{"formula": "CaFeCoC2", "sg": "I-4m2", "case": "(100) surface, 10.2 Å film", "xc": "r²SCAN", "γ_surf [J m⁻²]": 2.16}
{"formula": "BaMg2O3", "sg": "Immm, no. 71", "case": "(100)-oriented surface, 3.5 Å film", "xc": "HSE", "γ_surf [J m⁻²]": 1.10}
{"formula": "Co2AuCu3Sn6", "sg": "P312, no. 149", "case": "(11-20)-oriented surface, 10.6 Å film", "xc": "AM05", "remark": "doubtful: it includes the strain energy of another functional's geometry", "γ_surf [J m⁻²]": 1.17}
{"formula": "CaZnPH", "sg": "P63mc", "case": "(11-20) surface, 9.9 Å film", "xc": "HSE", "γ_surf [J m⁻²]": 0.75}